DFT results

MnAu2 (space group Immm, no. 71); r2SCAN; minimum optical phonon frequency ω_min at the Γ point (imaginary modes negative): 100.5 cm-1